Computed values

Ti2Cu3Si (space group P6_3/mmc) by DFT-r2SCAN => net moment 0.45 μB/atom
Fe2Ru3Co4Ni (space group Pm) by DFT (LDA) => net moment 0.89 μB/atom
YNiSiN, (100) film, about 7 Å thick (on the ordered crystal's own axes), with Fe for the outermost Ni by DFT (LDA) => net moment 0.18 μB/atom
Nb3HfV2GeSi2 (space group Amm2) by DFT-PBEsol => net moment 0.13 μB/atom
PrSn2 (space group Cmmm) by DFT-HSE06 => net moment 0.70 μB/atom
Co3Pt4Ni (space group I4/mmm), (100) surface, 3.8 Å film by DFT-PBEsol => net moment 1.11 μB/atom
FeCr2Se4 (space group C2/m) by DFT-r2SCAN => net moment 1.43 μB/atom
MnFe2Ni (110) (space group P4mm), 5.2 Å film by HISS => net moment 2.75 μB/atom
MnFe2Ni2 (space group R-3m) by PBEsol+SOC => net moment 1.96 μB/atom
CrAlSe3 (space group Cmc2_1), 2D form, 1 layer by DFT-HSE06 => net moment 0.60 μB/atom
MnFe3Ni (space group R3m) by DFT-r2SCAN => net moment 2.27 μB/atom
CaMn2Bi2 (010) (space group P2_1/m), 8.1 Å film by DFT-PBEsol (remark: not the ground state) => net moment 1.38 μB/atom
Cs4CrSe4 (space group I-42m) by DFT-PBEsol => net moment 0.22 μB/atom
Heusler Co2MnGa (110), 4.0 Å film by DFT-PBEsol => net moment 1.30 μB/atom
RhNi3Cu3 (space group Cm) by DFT-r2SCAN => net moment 0.38 μB/atom
tetrataenite (FeNi), (110) facet, 10.5 Å film by DFT-r2SCAN => net moment 1.80 μB/atom
RaCrS2 (space group P4/nmm) by optPBE-vdW => net moment 1.00 μB/atom
UPt2Sn (space group P63/mmc), (11-20) surface, 6.2 Å film by DFT-PBEsol => net moment 0.43 μB/atom
VCoAs (space group Pnma) by DFT-r2SCAN => net moment 0.33 μB/atom
CrGa2Sb2 (space group Ibam) by DFT (LDA) => net moment 0.38 μB/atom
Na2Li2NpO5 (010) (space group Cm), 6.7 Å film by DFT-PBEsol => net moment 0.10 μB/atom
Rh5CoAl4, slab cut parallel to the (110) plane, about 8 Å thick, with Ga for the outermost Al by DFT-PBEsol => net moment 0.30 μB/atom
MoRh2Co (100) (space group I4/mmm), 5.6 Å film by DFT-PBEsol => net moment 0.38 μB/atom
Ti2In5, slab cut parallel to the (100) plane, about 10 Å thick, with Zn for the outermost In by DFT-HSE06 => net moment 0.39 μB/atom